Simulation summary

Calculations on ordered GeS0.75Se0.25 [I4/mmm] with PET-MAD-S 1.6 (machine-learned potential) yield an enthalpy of formation of -0.16 eV/atom.
With PET-OMat-S (machine-learned potential), we obtain for PdPtNi2Ge2 [P4mm] an enthalpy of formation of -0.42 eV/atom.
Calculations on KCaBiI6 [P312] with r2SCAN+D3(BJ)-ATM (remark: doubtful: it includes the strain energy of another functional's geometry) yield an enthalpy of formation of -1.46 eV/atom.
Calculations on Hf2Ta2CN3 [Cmmm] with MACE-MPA-0 (machine-learned potential) yield an enthalpy of formation of -1.26 eV/atom.
Calculations on AlInMg2Sr [I4mm] with optB88-vdW (remark: doubtful: it includes the strain energy of another functional's geometry) yield an enthalpy of formation of -0.29 eV/atom.
With r2SCAN+SOC, we obtain for NaYIn2Cl6 [R3] an enthalpy of formation of -1.87 eV/atom.
Calculations on CaAg2GeS4 [I222] with DFT (PBEsol) yield an enthalpy of formation of -0.71 eV/atom.
Calculations on Al4NP3 [R3m] with r2SCAN meta-GGA yield an enthalpy of formation of -0.70 eV/atom.
Calculations on monoclinic LaNbO4 with r2SCAN meta-GGA (remark: doubtful: it includes the strain energy of another functional's geometry) yield an enthalpy of formation of -3.42 eV/atom.
Calculations on Ga3Ir2Mg3Rh [P-62m] with vdW-DF-cx yield an enthalpy of formation of -0.45 eV/atom.
In experiments on CaO6P2 (amorphous), the formation enthalpy is -587 kcal/mol (298 K, glassy). With DFT (PBEsol), we obtain for CaO6P2 [C2/m] an enthalpy of formation of -2.41 eV/atom.
With r2SCAN meta-GGA, we obtain for AsIn3PSb [P3m1] an enthalpy of formation of -0.30 eV/atom.
Calculations on CN3NbTi3 [Pmm2] with TM (remark: doubtful: it includes the strain energy of another functional's geometry) yield an enthalpy of formation of -1.50 eV/atom.
With r2SCAN meta-GGA, we obtain for Bi2CdCs2Sr [P-4m2] an enthalpy of formation of -0.70 eV/atom.
Calculations on H4MgNa2 [I4/mmm] with WC yield an enthalpy of formation of -0.21 eV/atom.
With rev-vdW-DF2, we obtain for AlSb2Tl [I-42d] (remark: doubtful: it includes the strain energy of another functional's geometry) an enthalpy of formation of 0.03 eV/atom.
Calculations on Cd2HgSTe2 [Cm] with DFT (PBEsol) yield an enthalpy of formation of -0.34 eV/atom.
With PET-MAD-S 1.6 (machine-learned potential), we obtain for FrNS3 [R3m] an enthalpy of formation of -0.11 eV/atom.
With OFR2, we obtain for CdAlGaSe2Te2 [C2] an enthalpy of formation of -0.60 eV/atom.
Calculations on MoPdTi2 [P4/mmm] with vdW-DF3-opt1 yield an enthalpy of formation of -0.46 eV/atom.
With DFT-LDA, we obtain for Ir3PdY4 [P4/mmm] an enthalpy of formation of -0.85 eV/atom.
Calculations on MgPtNiAl [F-43m] with PET-OMat-S (machine-learned potential) yield an enthalpy of formation of -0.70 eV/atom.
With HSE06 hybrid DFT, we obtain for AlZn7 [P-6m2] (remark: doubtful: it includes the strain energy of another functional's geometry) an enthalpy of formation of 0.03 eV/atom.
With BLYP, we obtain for AgAuY2 [Amm2] (remark: doubtful: it includes the strain energy of another functional's geometry) an enthalpy of formation of -0.69 eV/atom.